{"compound": "FeZn", "space_group": "Pm3̄m", "method": "r²SCAN", "crystal density [g/cc]": 7.889, "mean nearest-neighbour distance [angstrom]": 2.550, "lattice constant a [angstrom]": 2.944, "mean bond length between the Zn site and its 8 nearest neighbours [angstrom]": 2.550}